First-principles data

compound	space group	system	functional	remark	result
orthorhombic BaP2Pd	Cmcm	-	WC	doubtful: it includes the strain energy of another functional's geometry	formation energy per atom -0.90 eV atom⁻¹
orthorhombic AlTa5	Cmmm	+1.5% uniaxial strain along [010]	MACE-MPA-0 (machine-learned potential)	-	cell volume per atom 17.8 A^3/atom
orthorhombic AlCoMoRu	Pmmm	-	DFT-PBEsol	without LO-TO splitting	highest optical phonon frequency at Γ 374 cm⁻¹
hexagonal HfN6Zr5	P-62m	-	DFT-PBEsol	-	formation energy per atom -1.58 eV atom⁻¹